{"formula": "rhombohedral PuCl₆", "sg": "R3̄, no. 148", "xc": "r2SCAN+rVV10", "m_e* in the ab plane [m_e]": 22, "m_e*[001] [m_e]": 8.3}
{"formula": "trigonal Cs₃NaW₂O₈", "sg": "P3̄m1, no. 164", "xc": "r2SCAN", "m_e* in the ab plane [m_e]": 7.4, "m_e*[001] [m_e]": 3.5}
{"formula": "tetragonal MnSe", "sg": "P4/nmm, no. 129", "xc": "r2SCAN+rVV10", "m_e* in the ab plane [m_e]": 1.3, "m_e*[001] [m_e]": 1.1}
{"formula": "BaMn3(P2O7)2", "sg": "P21/c", "xc": "r2SCAN+U", "effective mass m_n* for electrons 6° away from the a axis [m_e]": 0.46, "conduction-band effective mass at 6° from the normal to the (001) plane [m_e]": 0.49, "m_e*[010] [m_e]": 0.52}